At the TPSS level, cubic GaNiTa (F-43m, no. 216) (+2% (001) biaxial strain, out-of-plane dimension fixed) shows a strain energy per atom of 14.53 meV per atom and a mean in-plane stress σ_∥ (positive = tensile) of 7.529 GPa.

According to optPBE-vdW, L10 NiFe (P4/mmm) (+3% uniaxial strain along [100]) (remark: doubtful) has a strain energy per atom of 8.312 meV per atom.

At the PBEsol level, tetragonal InSc2YN4 (I-4m2, no. 119) (-2.4% (001) biaxial strain, out-of-plane dimension fixed) shows a strain energy per atom of 22.25 meV per atom and a mean in-plane stress σ_∥ (positive = tensile) of -12.58 GPa.

According to PET-OMAD-S (machine-learned potential), scheelite scandium orthovanadate ((110) plane strained biaxially by +2%) has a strain energy per atom of 3.725 meV per atom and a mean in-plane stress σ_∥ (positive = tensile) of 2.886 GPa.

According to r²SCAN+D3(BJ), monoclinic ruthenium diselenide (C2/m, no. 12) (applied [001]–[010] shear of +3.6%) has a strain energy per atom of 5.821 meV per atom and a shearing stress of 2.558 GPa.

According to PBEsol, cubic boron nitride (F-43m, no. 216) (+1% axial strain in the [001] direction) has a strain energy per atom of 1.265 meV per atom and a tension-positive uniaxial stress of 7.250 GPa.

According to PBEsol, Ga3NP2 (I-4m2) (-2% uniaxial strain along [001]) has a strain energy per atom of 2.293 meV per atom and a tension-positive uniaxial stress of -1.965 GPa.

At the SevenNet-l3i5 (machine-learned potential) level, dolomite-type MgSrC2O6 ((0001) plane strained biaxially by -2%) shows a strain energy per atom of 5.470 meV per atom and a mean in-plane stress σ_∥ (positive = tensile) of -3.709 GPa.

At the EAM (force field) level, orthorhombic AuPtAg10 (Fmmm, no. 69) ((100) plane strained biaxially by -1.5%) shows a strain energy per atom of 3.987 meV per atom and a mean in-plane stress σ_∥ (positive = tensile) of -2.614 GPa.

According to r²SCAN+D4, rhombohedral Zn4CdSe2Te3 (R3m, no. 160) (-1% axial strain in the [1-100] direction) has a strain energy per atom of 0.526 meV per atom and a tension-positive uniaxial stress of -0.624 GPa.

According to MACE-MPA-0 (machine-learned potential), rock-salt cadmium monosulfide (-1% axial strain in the [111] direction) has a strain energy per atom of 0.513 meV per atom and a tension-positive uniaxial stress of -0.786 GPa.

According to PBEsol, orthorhombic Bi2Sr2O7 (Imma, no. 74) ((010) plane strained biaxially by -0.5%) has a strain energy per atom of 0.446 meV per atom and a mean in-plane stress σ_∥ (positive = tensile) of -0.954 GPa.

At the r²SCAN+D3(BJ) level, CdI2-type silicon(IV) sulfide (P-3m1, no. 164) (+0.5% axial strain in the [11-20] direction) shows a strain energy per atom of 0.287 meV per atom and a tension-positive uniaxial stress of 1.010 GPa.

According to PBEsol, tetragonal NiPd2Sc3 (P4/mmm, no. 123) (-2% axial strain in the [110] direction) (remark: doubtful) has a strain energy per atom of 2.253 meV per atom.

At the PBEsol level, rhombohedral Ga5InB2Sb8 (R3m, no. 160) (-1% axial strain in the [11-20] direction) shows a strain energy per atom of 0.722 meV per atom and a tension-positive uniaxial stress of -0.880 GPa.

According to PBEsol, rhombohedral Al2In2Sc3N7 (R-3m, no. 166) (+2% (0001) biaxial strain, out-of-plane dimension fixed) has a strain energy per atom of 13.73 meV per atom and a mean in-plane stress σ_∥ (positive = tensile) of 9.809 GPa.